Simulation summary

| formula | space group | system | method | remark | result |
|---|---|---|---|---|---|
| 2H-molybdenum diselenide | P6_3/mmc | Ca atom occupying a Mo lattice site, 12.5% Ca doping | rVV10 | doubtful | net spin moment of the cell 2.062 μB |
| CoK5PoO2 | P4/mmm | Bi atom occupying a Po lattice site, 1 out of 4 | EV93 | - | net spin moment of the cell 9.001 μB; largest spin moment on one atom 1.927 μB |
| Cs2PoCl2Br4 | I4/mmm | S atom occupying a Br lattice site, 1 out of 16 | r2SCAN+rVV10 | - | net spin moment of the cell 1 μB; largest spin moment on one atom 0.693 μB |
| wurtzite-derived beryllium silicon nitride | - | Pd atom occupying a Be lattice site, 1 out of 8 | DFT-LDA | - | net spin moment of the cell 1.93 μB; largest spin moment on one atom 0.943 μB |
| Zn5S2Se3 | Cm | Ga atom occupying a Zn lattice site (site 3 of 3), 1 out of 15 | r2SCAN+rVV10 | doubtful: the moment doesn't fit the electron count, so bands are partly filled on this k-mesh | net spin moment of the cell 0.889 μB; largest spin moment on one atom 0.225 μB |
| calcium orthovanadate | C2/m | Fe atom occupying a Ca lattice site (site 1 of 2), 1 out of 12 | GGA-PBEsol | - | net spin moment of the cell 4 μB; largest spin moment on one atom 3.441 μB |
| indium aluminum nitride InAl6N7 | Imm2 | Mg atom occupying an Al lattice site (site 2 of 3), 16.7% Mg doping | vdW-DF2 | - | net spin moment of the cell 0.964 μB; largest spin moment on one atom 0.307 μB |
| Ga2Zn3Si3N8 | Cmm2 | neutral N vacancy (next to 1 Ga and 3 Si), 32-site supercell | r2SCAN+D4 | doubtful | net spin moment of the cell 0.333 μB; largest spin moment on one atom 0.034 μB |
| CsCu3O2 | P-3m1 | Pt substituting for Cu, 5.56% Pt | r²SCAN | doubtful: the moment doesn't fit the electron count, so bands are partly filled on this k-mesh | net spin moment of the cell 0.783 μB; largest spin moment on one atom 0.212 μB |
| Ga6P3AsSb2 | P3m1 | neutral Ga vacancy (site 4 of 6), 36-site supercell | r²SCAN | doubtful: the moment doesn't fit the electron count, so bands are partly filled on this k-mesh | net spin moment of the cell 1.738 μB; largest spin moment on one atom 0.229 μB |
| AcSCl | F-43m | Se substituting for Cl, 1 in 16 | r2SCAN+D3(BJ)-ATM | - | net spin moment of the cell 1 μB; largest spin moment on one atom 0.364 μB |
| SiC2N4 | Pn-3m | Au atom occupying a Si lattice site, 1 out of 8 | r²SCAN | - | net spin moment of the cell 3 μB; largest spin moment on one atom 0.769 μB |
| wolframite-type magnesium tungstate | - | Bi atom occupying a Mg lattice site, 1 out of 4 | r2SCAN+rVV10 | - | net spin moment of the cell 1 μB; largest spin moment on one atom 0.231 μB |
| Al7P4As3 | C2 | Sn atom occupying a P lattice site (site 2 of 2), 1 out of 8 | DFT-LDA | doubtful | net spin moment of the cell 0.000 μB; largest spin moment on one atom 0.000 μB |
| magnesium copper indium sulfide Mg2CuInS4 | I-42m | Mn atom occupying a Cu lattice site, 1 out of 4 | PBEsol+SOC | doubtful: the moment doesn't fit the electron count, so bands are partly filled on this k-mesh | net spin moment of the cell 4.386 μB; largest spin moment on one atom 3.963 μB; largest orbital moment on one atom, in size 0.006 μB |
| calcium squarate | I4_1/amd | neutral C vacancy (3-fold site), 36-site supercell | vdW-DF | - | net spin moment of the cell 2 μB; largest spin moment on one atom 1.200 μB |
| hafnium zirconium tin selenide Hf2ZrSnSe8 | P3m1 | Al atom occupying a Sn lattice site, 1 out of 4 | HSE06+D3(BJ) | doubtful | net spin moment of the cell 1 μB |
| Cd3SSe2 | Cc | P atom occupying a S lattice site, 1 out of 6 | r²SCAN | doubtful: the moment doesn't fit the electron count, so bands are partly filled on this k-mesh | net spin moment of the cell 0.739 μB; largest spin moment on one atom 0.216 μB |
| BaTiO3 | C2221 | Ca substituting for Ti (site 1 of 2), 1 in 6 | r²SCAN | doubtful | net spin moment of the cell 2 μB; largest spin moment on one atom 0.497 μB |
| zincblende cadmium sulfide | - | Pd atom occupying a Cd lattice site, 1 out of 16 | GGA-PBEsol | - | net spin moment of the cell 2 μB; largest spin moment on one atom 0.792 μB |
| Al4ZnGeN6 | Cm | C atom occupying a N lattice site (site 4 of 4), 1 out of 18 | GGA-PBEsol | - | net spin moment of the cell 1 μB; largest spin moment on one atom 0.355 μB |
| β-calcium tetraborate | - | Sb atom occupying a Ca lattice site, 1 out of 4 | r2SCAN+D3(BJ)-ATM | - | net spin moment of the cell 1 μB; largest spin moment on one atom 0.269 μB |
| RbC2N2I3 | Pmmn | Se atom occupying an I lattice site (1-fold site), 1 out of 12 | r2SCAN+rVV10 | - | net spin moment of the cell 1 μB; largest spin moment on one atom 0.227 μB |
| ilmenite cadmium metastannate | R-3 | Au atom occupying a Sn lattice site, 1 out of 8 | GGA-PBEsol | - | net spin moment of the cell 0.926 μB; largest spin moment on one atom 0.316 μB |